Simulation summary

formula, space group, system, experimental value, functional, remark, surface energy per unit area [J m⁻²]
WZnAl2, I-4m2, "(100) surface, 3.7 Å film", -, HSEsol, doubtful: it includes the strain energy of another functional's geometry, 2.4
HfCo6Si6, P6/mmm, "(10-11) surface, 7.3 Å film", -, r2SCAN, -, 2.2
Ni4GeSi, Pmn2_1, "(100) surface, 5.6 Å film", -, LDA, doubtful: it includes the strain energy of another functional's geometry, 2.4
CsMnInCl6, P312, "(11-20) surface, 6.5 Å film", -, vdW-DF2, doubtful: it includes the strain energy of another functional's geometry, 0.2
YP5, P21/m, "(001) surface, 15.5 Å film", -, r2SCAN+rVV10, -, 1.7
SrCuTaS4, P2_1/m, "(010) surface, 8.3 Å film", -, PBEsol, -, 0.1
HfZrSbAs, P-3m1, "(11-20) surface, 3.9 Å film", -, HSE06, doubtful: it includes the strain energy of another functional's geometry, 1.0
MgZn3O4, Cmcm, "(110) surface, 11.0 Å film", -, SevenNet-l3i5 (machine-learned potential), -, 0.7
fluorite ceric oxide, -, "(311) surface, 9.8 Å film", "CeO2 (Fm-3m): mean surface energy 1.16 J/m² (surface enthalpy, anhydrous surface, averaged over facets, calorimetry on nanoparticles)", r2SCAN, -, 1.6
Ca2CdAsBi, Cmc2_1, "(110) surface, 8.6 Å film", -, MACE-MPA-0+D3(BJ) (machine-learned potential), -, 1.0
Ca4Ag2Ga, R-3m, "(0001) surface, 8.3 Å film", -, optPBE-vdW, doubtful: it includes the strain energy of another functional's geometry, 0.5
BaLa2Zn3, P4/mmm, "(110) surface, 5.3 Å film", -, r2SCAN, -, 0.7